Calculated properties

rev-vdW-DF2 gives Sn ad-cluster of 4 atoms on a freestanding MoS2 sheet one layer thick, lacking one in 16 of its top S atoms (best structure from the search, no reaction with the substrate) (remark: the same calculation in r2SCAN+rVV10 missed its lab check; each separated part has a vacancy of its own; the flat form isn't level) a binding energy per atom relative to isolated adatoms (positive = bound) of -0.42 eV, an energy required to detach a single atom from the cluster onto the bare surface as an isolated adatom of -0.35 eV and a dissociation energy into adsorbed 2-atom and 2-atom clusters of -0.57 eV.
r2SCAN+rVV10 predicts that Al_2 supported on the 0.5 ML (2×1) phase of O chemisorbed in the threefold hollows of Mo(110) (lowest-energy structure found, surface reactions included) (remark: this method missed its lab check; it reacts with the surface, and a lower structure may well be missing) has a binding energy per atom relative to isolated adatoms (positive = bound) of 0.42 eV, a per-atom energy with the bulk metal as zero of -0.24 eV and an E_b = (E_slab + n E_atom − E_cluster/slab)/n of 3.98 eV.
r2SCAN+rVV10 gives a supported Ru_2 cluster on θ-TaN(0001) terminated by a complete NH layer at the next N positions (best structure from the search, no reaction with the substrate) (remark: this method missed its lab check; the intact adatom is only metastable; rests on an intact structure that is metastable against reacting with the surface; the program warned about an electronic state; the slab's magnetism may be an artefact; an idealized termination) a binding energy per atom relative to isolated adatoms (positive = bound) of 0.20 eV and an energy required to detach a single atom from the cluster onto the bare surface as an isolated adatom of 0.40 eV.
r2SCAN+rVV10 gives a 5-atom Ta cluster on Rh(111) (lowest form found, unreacted with the surface) (remark: this method missed its lab check; the program warned about an electronic state; the slab's magnetism may be an artefact) a binding energy per atom relative to isolated adatoms (positive = bound) of -0.22 eV, an energy required to detach a single atom from the cluster onto the bare surface as an isolated adatom of -0.13 eV, a per-atom energy with the bulk metal as zero of 0.44 eV, an E_b = (E_slab + n E_atom − E_cluster/slab)/n of 7.87 eV and a dissociation energy into adsorbed 3-atom and 2-atom clusters of 0.20 eV.
r2SCAN+rVV10 gives 4-atom Au nanocluster on bare Si-Co-Si-terminated CoSi2(111) (best structure from the search, no reaction with the substrate) (remark: this method missed its lab check) a binding energy per atom relative to isolated adatoms (positive = bound) of -0.34 eV, an energy required to detach a single atom from the cluster onto the bare surface as an isolated adatom of -0.30 eV, a per-atom energy with the bulk metal as zero of 0.00 eV, an E_b = (E_slab + n E_atom − E_cluster/slab)/n of 3.82 eV and a dissociation energy into adsorbed 2-atom and 2-atom clusters of 0.00 eV.
r2SCAN+rVV10 predicts that the Fe_5 cluster on a 1T-PtSe2 monolayer (best structure from the search, no reaction with the substrate) (remark: this method missed its lab check; rests on an intact structure that is metastable against reacting with the surface) has a binding energy per atom relative to isolated adatoms (positive = bound) of 0.79 eV, an energy required to detach a single atom from the cluster onto the bare surface as an isolated adatom of 1.17 eV, a per-atom energy with the bulk metal as zero of 1.92 eV and an E_b = (E_slab + n E_atom − E_cluster/slab)/n of 2.97 eV.
DFT (PBEsol) predicts that a 4-atom Pd cluster on Si(111), with one CH3 on each top Si atom (lowest form found, unreacted with the surface) (remark: the same calculation in r2SCAN+rVV10 missed its lab check; may include a change of the surface itself; an atom lies within the surface; the lowest form lies wholly beneath the top layer; the flat form isn't level) has a binding energy per atom relative to isolated adatoms (positive = bound) of 0.27 eV.
r2SCAN+rVV10 gives Ti_6/TiO2(110) (rutile, clean surface) (best structure from the search, no reaction with the substrate) (remark: this method missed its lab check; the intact adatom is only metastable; a larger cell may hold a lower, longer shape; rests on an intact structure that is metastable against reacting with the surface; depends on the slab's thickness) a binding energy per atom relative to isolated adatoms (positive = bound) of -0.61 eV and an energy required to detach a single atom from the cluster onto the bare surface as an isolated adatom of -1.78 eV.